{"formula": "Ga5BeMg3", "sg": "P321", "case": "(11-22) facet, slab: large", "xc": "BEEF-vdW, on RPBE's structures", "E_ads(Cl) from BEEF-vdW [eV]": -2.06, "OH adsorption energy (BEEF-vdW) [eV]": -1.83, "BEEF-vdW adsorption energy difference E_ads(Cl) − E_ads(OH) [eV]": -0.23}
{"formula": "AlZn2", "sg": "I4/mmm", "case": "(103) facet, slab: large", "xc": "BEEF-vdW, on RPBE's structures", "remark": "relaxed again to a volume 8% larger than its try's", "E_ads(Cl) from BEEF-vdW [eV]": -1.31, "OH adsorption energy (BEEF-vdW) [eV]": -1.03, "BEEF-vdW adsorption energy difference E_ads(Cl) − E_ads(OH) [eV]": -0.28}
{"formula": "Ti2AlB6", "sg": "C2/m", "case": "(001) surface, slab: large", "xc": "BEEF-vdW, on RPBE's structures", "E_ads(Cl) from BEEF-vdW [eV]": -1.87, "OH adsorption energy (BEEF-vdW) [eV]": -1.78, "BEEF-vdW adsorption energy difference E_ads(Cl) − E_ads(OH) [eV]": -0.09}